First-principles data

orthorhombic Zr₂PdC (space group Cmcm) | DFT (r2SCAN) | volume: 16.0 Å³/atom
KPu4Cl12 (space group Im-3) | r2SCAN+rVV10 | volume: 32.3 Å³/atom